crystal  case  functional  remark  log10 of the rate constant of crossing the barrier in s⁻¹ (from the adsorbed state, 300 °C)  log10 of the rate constant of crossing the barrier in s⁻¹ (from the adsorbed state, 400 °C)
OH-terminated α-cristobalite SiO2(101) with 4.9 OH nm⁻² as single silanols  reaction O-SiH3* + AcOH → O-SiH2(OAc)* + H2 (co-reactant's ligand exchange; following O-H* + SiH3(NiPr2) → O-SiH3* + HNiPr2; the grafted Si is bonded to one O of the surface), periodic cell with a 1.63 nm² cross section  transition-state theory on HSE06-D3(BJ)//r2SCAN+rVV10  r2SCAN+rVV10 missed its lab check on barriers  1.6  3.0